compound & space group & system & functional & result \\
\hline
Si4C & Cm & -0.5% biaxial strain in the (0001) plane & r²SCAN+D3(BJ) & average DOS within approximately ±0.2 eV of the Fermi level 0.093 states/eV per atom \\
trigonal ordered GaTe₀.₂₅Se₀.₇₅ & P3m1 & - & PBE+D3(BJ) & volume 25.9 Å3/atom \\
tetragonal KBiPb₂O₆ & I4̄2m & - & r2SCAN & theoretical lowest direct bandgap 1.250 eV \\
trigonal SnZn₃O₄ & P3m1 & at 4 GPa & PBEsol & volume 12.8 Å3/atom \\